Computed values

PET-OMAD-S (machine-learned potential) gives Ni3AlZn2Ga (space group C2/m) a volume of 13 Å³ per atom.